## intermetallic ScAu₄ (I4/m)
PET-OMat-S (machine-learned potential) results
remark: without LO-TO splitting
maximum zone-center phonon frequency (no LO-TO splitting): 204 1/cm

## Bi₃SbS₃Te₃ (Pm)
r2SCAN+D3(BJ) results
remark: without LO-TO splitting
maximum zone-center phonon frequency (no LO-TO splitting): 233 1/cm